Simulation summary

[DFT-r2SCAN] K2LiMnH6 (space group Fm-3m): largest atomic moment = 3.10 μB, magnetisation = 0.38 T, size of the spin polarisation at Fermi level = 100 %, lead of parallel spins over the best other order = 60 meV per magnetic atom
[DFT-r2SCAN] Mn4Co3 (space group I4/mmm): shear modulus = 102 GPa, Young's modulus = 254 GPa
[DFT-r2SCAN] Th4Ge3N2 (space group C2/m), (31-1) surface: surface energy = 0.9 J/m2
[DFT-r2SCAN] Fe5Ir7 (space group Cmmm, #65), (041) facet: work function = 4.8 eV
[GLLB-SC] As4Se8Si (space group F-43m, #216): computed band gap in GLLB-SC = 1.14 eV
[DFT-r2SCAN] GaNSc3 (space group Pm-3m, #221): formation energy = -1.3 eV/atom
[DFT-r2SCAN] Mn5Co2 (space group C2/m), (111) surface: work function = 4.0 eV
[r2SCAN+rVV10] Se2Te4V3 (space group C2/m, #12): density = 6.20 g/cm³, energy above competing phases = 95 meV/atom, cohesive energy = 3.95 eV/atom, states at Fermi level = 0.35 per eV per atom